Simulation summary

formula; symmetry; case; method; remark; result
TiIrPt; P63/mmc; -; PBEsol; -; "lowest zone-center optical phonon frequency (negative if imaginary) 76.70 cm^-1; basal-plane resistivity due to electron-phonon scattering at 300 K 44.89 uOhm cm; c-axis ρe-ph at 300 K 27.59 uOhm cm; dimensionless electron–phonon coupling λel-ph 0.546; electron mean free path λ (300 K) 4.623 nm"
NaMgP; P-6m2; -; TPSSh; -; calculated band gap Eg 0.9 eV
TaAl2; P4/nmm, no. 129; -; PBEsol; -; "D(E) averaged from about 0.2 eV below to about 0.2 eV above EF 0.853 states/eV per atom; orientationally averaged unscreened plasma frequency 4.725 eV; unscreened plasma energy in the basal plane 5.000 eV; c-axis Drude plasma frequency 4.120 eV; direction-averaged ρλ 9.815 10⁻¹⁶ Ω m²; in-plane ρλ product 8.650 10⁻¹⁶ Ω m²"
BaCu2GeSe4; I222; -1.5% biaxial strain in the (001) plane; PBEsol; -; "total energy per atom referenced to zero strain 2.549 meV per atom; average in-plane stress (tensile positive) -1.102 GPa"
ZrNbMo; I4mm, no. 107; -; MACE-MPA-0 (machine-learned potential); -; ΔHf 0.0 eV atom⁻¹
Zr2TiSi6; C222, no. 21; -; r2SCAN; -; ΔHf -0.5 eV atom⁻¹
WRh; Pmma, no. 51; -1.2% biaxial strain in the (010) plane; PET-OMat-S (machine-learned potential); without LO-TO splitting; highest Γ-point phonon frequency 231 cm^-1
Y2Sc3N5; C2/m, no. 12; -; WC; -; calculated band gap Eg 0.0 eV